{"compound": "alpha-gallium(III) nitride", "system": "Ge substitutional on N, net magnetization 2 μB (q = +3), 3 μB (q = +2)", "method": "HISS", "remark": "one charge is never the lowest (negative U); the same atoms are lower as another defect; the spin is unsure; a lower electronic state was found; one vibration describes it poorly; such barriers missed their lab check, and real ones can be far lower", "classical hole capture barrier at charge +2 from the configuration coordinate diagram [eV]": 0.20}
{"compound": "a-SiO2 slab with 4.1 surface OH per nm²", "system": "reaction [C2H3O2]* + AlMe2(OiPr) → Me* + [C2H3O2]AlMe(OiPr) (AlMe2(OiPr) = isopropoxodimethylaluminium) at a full inhibitor layer of acetic acid (bound by AcOH + OH* → C2H3O2* + H2O; 3.4 per nm²), less one molecule per cell,, 1.45 nm² supercell, gas pressure 10 Pa", "method": "transition-state theory on ωB97M-V//r2SCAN+rVV10", "remark": "not checked against measurements; a higher saddle may lie on the way; an unconfirmed saddle; one patch of a glass that a learned potential made; the slab has a lower form; with estimated vibrations", "log10 of the site-normalised net rate (s⁻¹) at 150 °C, parallel reactions not considered": -4.9, "log10 of the site-normalised net rate (s⁻¹) at 250 °C, parallel reactions not considered": -4.0, "log10 of the site-normalised net rate (s⁻¹) at 350 °C, parallel reactions not considered": -3.8}